Calculated properties

[MACE-MPA-0 (machine-learned potential)] PdPTe in Cm (remark: doubtful: it relaxed to a cell whose proportions differ from the given one's by over 8%): volume = 20.0 Å³/atom
[DFT (PBEsol)] NbAs (niobium monoarsenide) in I41md, +3% strain along [100], no Poisson relaxation: mean distance to the nearest neighbour = 2.626 Å, shortest distance from Nb to its first shell of neighbours = 2.617 Å, longest distance from Nb to its first shell of neighbours = 2.642 Å
[DFT (PBEsol)] Ga2BP3 in Imm2: lattice constant a = 3.589 Å, lattice constant b = 10.85 Å, lattice constant c = 5.198 Å, density = 3.990 g/cm³, mean distance to the nearest neighbour = 2.104 Å, shortest distance from Ga to its first shell of neighbours = 2.314 Å
[PET-MAD-S 1.6 (machine-learned potential)] InHgAsS3 in Cc: formation energy = -0.22 eV/atom